Computed values

amorphous SiO2 slab bearing 4.1 OH per square nanometer of surface, band of the O-H stretch of hydrogen-bonded OH bonded to Si (the lower in wavenumber of 2 such; 2 modes per cell) at the reacting site after the step O-H* + Si(nPr)(OMe)3 → O-Si(OMe)3* + C3H8, 1.5 nm² supercell; rev-vdW-DF2 (remark: one small patch, and a learned potential made the glass; the product may have lower forms); mean bond length ⟨r⟩ of the stretching bonds: 0.995 angstrom
Si(001)-(2×1):H surface (termination intact outside the sites involved), band of the Si-Cl stretch of Cl bonded to Si (one mode per cell) at the reacting site after the step BCl3(g) → BCl2* + Cl* (at the two atoms of one dimer (bare Si and bare Si)), 2.4 nm² supercell; PBEsol (remark: the product may have lower forms); mean bond length ⟨r⟩ of the stretching bonds: 2.087 angstrom
β-phase Si3N4 (0001) surface with areal densities of 6.0 NH2/nm² and 6.0 NH/nm², band of the N-H stretch of weakly hydrogen-bonded NH2 bonded to Hf and Si (the lower in wavenumber of 2 such; one mode per cell) at the reacting site after the step N-H* + HfI4 → N-HfI3* + HI, 1.5 nm² supercell; PBEsol (remark: the product may have lower forms); mean bond length ⟨r⟩ of the stretching bonds: 1.041 angstrom